Computed values

crystal & case & theory & remark & initial-state ΔBE(Ga 1s) vs. the Ga mean in the defect-free film [eV] & Ga 1s BE shift (initial state only, same atom, defective minus pristine) [eV] \\
\hline
InGaZnO$_4$ (amorphous, low density, 5.53 g/cm³) & Ga atom (bonded to 4 O; 3.82 Å from the defect) at an O vacancy (charge +2; the missing O was bonded to 1 Ga and 2 Zn; nearest metals Zn at 2.3 Å, Ga at 2.3 Å, Ga at 3.0 Å, Zn at 3.2 Å and Ga at 3.8 Å) & r2SCAN & not checked against measurements; a learned potential made the glass; includes a lasting rearrangement of the glass; without the cell's charged background, about 0.2 eV higher per unit of positive charge; with the core hole its sign may differ & 0.13 & -0.09 \\